the (010) Co4Ni surface [Immm] (film thickness 3.5 Å) was studied in HSE06 (remark: doubtful: the cells may be in different spin or electronic states, so their differences needn't come from the stated change), where its work function equals 4.16 eV.
A substitutional Sr impurity at the Ba site in BaPd5 [P6/mmm] (1 of 6 replaced) was studied in PET-OMat-S (machine-learned potential), where its substitution energy equals -0.21 eV.
Within PBEsol, a substitutional S impurity at the O site in pyrite-type lead dioxide (1 of 32 replaced) is found to have a computed gap between filled and empty levels of 0.059 eV.
AuS4ScSn [Imma] was studied in r2SCAN, where its bulk modulus equals 79 GPa.
The (110) surface of TiTa2NbC4 [P4/mmm] (11.0 Å film) was studied in HSE06, where its density of states within about 0.2 eV of the Fermi level equals 0.306 states/eV per atom.
Within PBEsol, Sr substituting for Nb in Nb2AlC MAX phase [P63/mmc] (1 in 16) is found to have a density of states within about 0.4 eV of the Fermi level of 0.376 states/eV per atom.
Within BLYP, the (101) rubidium hexaiodopalladate surface [I4/m] (film thickness 6.3 Å) (remark: doubtful: it includes the strain energy of another functional's geometry) is found to have a surface energy of 0.01 J/m².
Within TASK, the (010) BrMgSbSe2 surface [C2/m] (film thickness 7.9 Å) is found to have a computed band gap of 2.56 eV.
A neutral I monovacancy (site 3 of 4) in cesium tetraiodomercurate [P21] (pure-element reservoirs, 28-atom supercell) was studied in PBEsol, where its defect formation energy equals 1.99 eV.
the (10-10) AgCl3Mg surface [P-31m] (film thickness 17.0 Å) was studied in PBEsol, where its surface energy equals 0.26 J/m².
Within r²SCAN+rVV10, Be substituting for Sb (next to 3 Se and 3 Te) in Sb2Se2Te [R3m] (25% Be) is found to have a lattice constant a of 4.014 Å, a lattice constant c of 29.82 Å, a mean distance from the doped site to its 6 nearest neighbours of 3.115 Å and a change in volume per atom of -4.308 %.
Sn substituting for Zn in CaZnIn5 [P4/mmm] (1 in 4) was studied in r2SCAN, where its lattice constant a equals 4.820 Å, its lattice constant c equals 7.735 Å, its mean distance from the doped site to its 8 nearest neighbours equals 3.019 Å and its change in volume per atom equals 3.131 %.